First-principles data

With HSE12, we obtain for the (112̄0) face of rhombohedral Y₃La₂ in R3̄m (5.4 Å slab) (remark: doubtful: it includes the strain energy of another functional's geometry) an E_surf of 0.98 J m-2. Calculations on a neutral sulfur monovacancy (next to 3 Zr) in trigonal MoZrS₂Te₂ in P3m1 (24 atoms/cell) with rVV10 yield a DOS within ~0.4 eV of EF of 0.436 states/eV per atom. With rVV10, we obtain for In substituting for W in TiW2NbSe8 in P-6m2 (25% In) a DOS within ~0.4 eV of EF of 0.447 states/eV per atom. Calculations on a neutral iron monovacancy in tetragonal FeGdSi in P4/nmm (24 atoms/cell) with GGA-PBEsol yield a DOS within ~0.4 eV of EF of 0.931 states/eV per atom, a spin polarization near the Fermi level of -5.89 %, a cell spin magnetic moment of 59.02 μB and a maximum site-projected spin moment of 7.066 μB. Calculations on the (112̄0) face of rhombohedral Y₃N₂ in R3̄m (5.2 Å slab) with HSE03 yield a work function of 2.74 eV. With MACE-MPA-0 (machine-learned potential), we obtain for monoclinic SnZrCa₂P₃N in Pm a bulk modulus B of 74 GPa. Calculations on indium on the cadmium site (next to 4 S) in monoclinic Zn₂CdS₂Se in Cm (1 out of 6) with r²SCAN yield a calculated widest band gap in the vicinity of the Fermi level of 1.397 eV and a calculated energy gap between occupied and unoccupied states of 0.000 eV. With GGA-PBEsol, we obtain for the (001) surface of Pt8Ni in I4/mmm (3.9 Å film) an E_surf of 2.29 J m-2.